Computed values

## TiCu2Al (space group Fm-3m), As substituting for Al, 1 in 8
LDA results
near-Fermi-level density of states (DOS, window half-width ≈ 0.4 eV): 0.528 states/eV per atom

## Ni2Ge (space group P63/mmc), Cr substituting for Ge, 25% Cr
r²SCAN+rVV10 results
near-Fermi-level density of states (DOS, window half-width ≈ 0.4 eV): 0.672 states/eV per atom
spin polarization near EF: 5.84 %
total magnetic moment per cell: 4.009 μB
maximum local spin moment: 2.998 μB

## Ca4Ag3Bi (space group R-3m)
r²SCAN+D3(BJ) results
near-Fermi-level density of states (DOS, window half-width ≈ 0.4 eV): 0.489 states/eV per atom

## ordered Hf₁.₅Zr₀.₅Al (space group #164)
LDA results
near-Fermi-level density of states (DOS, window half-width ≈ 0.4 eV): 0.858 states/eV per atom
mixing enthalpy with respect to P63/mmc Zr₂Al and P63/mmc Hf₂Al: 4.147 meV per atom

## Nb3WSe8, neutral W-on-Nb antisite (site 3 of 3) in a sheet, 36-atom cell
TM results
near-Fermi-level density of states (DOS, window half-width ≈ 0.4 eV): 0.531 states/eV per atom

## Nb₃Pd₂ (space group #139), neutral boron at an interstitial site, cell size N_atoms = 25
HSEsol results
near-Fermi-level density of states (DOS, window half-width ≈ 0.4 eV): 0.556 states/eV per atom

## Ti₆Zn₅CoN₂ (space group #8), small pair separation
HSE results
near-Fermi-level density of states (DOS, window half-width ≈ 0.4 eV): 0.501 states/eV per atom

## Pt₇Cu (space group #225)
r²SCAN+SOC results
near-Fermi-level density of states (DOS, window half-width ≈ 0.4 eV): 1.070 states/eV per atom

## CuSe (space group Cmcm), Br substituting for Se (4-fold site), 1 in 18
MS-PBEl results
near-Fermi-level density of states (DOS, window half-width ≈ 0.4 eV): 0.417 states/eV per atom

## MnPd₂Ga (space group #123), neutral gallium monovacancy, cell size N_atoms = 32
GGA-PBEsol results
near-Fermi-level density of states (DOS, window half-width ≈ 0.4 eV): 0.435 states/eV per atom
spin polarization near EF: -50.19 %
total magnetic moment per cell: 35.06 μB
maximum local spin moment: 3.976 μB

## VWRh₄ (space group #10)
r²SCAN+SOC results
near-Fermi-level density of states (DOS, window half-width ≈ 0.4 eV): 0.885 states/eV per atom

## Zr₂ZnN (space group #194), neutral nitrogen monovacancy, cell size N_atoms = 32
r²SCAN+SOC results
near-Fermi-level density of states (DOS, window half-width ≈ 0.4 eV): 0.500 states/eV per atom